According to ωB97X-D3(BJ), an intermediate in the gas-phase ligand-exchange reaction CuI + AlH(CH3)2 → CuH + Al(CH3)2I (singlet state, old and new bonds both present) has a Cu-I distance (bond that the reaction breaks) of 2.46 Å, a Cu-I Mayer bond order (bond that the reaction breaks) of 0.71, a Al-H distance (bond that the reaction breaks) of 1.83 Å, a Al-H Mayer bond order (bond that the reaction breaks) of 0.44, a Cu-H distance (bond that the reaction forms) of 1.60 Å and a Cu-H Mayer bond order (bond that the reaction forms) of 0.53.